At the DFT (PBEsol) level, CaSr$_{2}$BaSe$_{4}$ [P2/m] (-2% uniaxial strain along [100]) shows a min. optical phonon freq. at Γ (imag. as negative) of 60.92 cm^-1.
According to PET-OMat-S (machine-learned potential), Al$_{3}$CoRh$_{2}$ [P4/mmm] has a min. optical phonon freq. at Γ (imag. as negative) of 118.2 cm^-1.
According to SevenNet-0+D3(BJ) (machine-learned potential), BaRbCO$_{3}$F [P$\bar{6}$m2] has a min. optical phonon freq. at Γ (imag. as negative) of 24.41 cm^-1.
At the DFT (PBEsol) level, NbHf$_{3}$N$_{4}$ [P$\bar{6}$m2] shows a min. optical phonon freq. at Γ (imag. as negative) of 89.22 cm^-1, a ρ$_{ph}$(300 K) in the ab plane of 90.16 μΩ-cm, a phonon-limited electrical resistivity ρ$_{c}$ at 300 K of 15.12 μΩ-cm, a dimensionless electron–phonon coupling λ$_{el}$-ph of 0.530 and an electron MFP at 300 K of 4.634 nm.
According to MACE-MPA-0 (machine-learned potential), LiAu$_{3}$Hf$_{2}$ [P4mm] has a min. optical phonon freq. at Γ (imag. as negative) of 54.08 cm^-1.
At the DFT-LDA level, BaSbAsO$_{6}$ [P312] (at 4 GPa) shows a min. optical phonon freq. at Γ (imag. as negative) of 109.3 cm^-1.
According to DFT (PBEsol), In4NP2As [Pm] has a min. optical phonon freq. at Γ (imag. as negative) of 42.35 cm^-1.
At the MACE-MPA-0 (machine-learned potential) level, Al$_{4}$CdP$_{4}$Te [R3m] shows a min. optical phonon freq. at Γ (imag. as negative) of 33.72 cm^-1.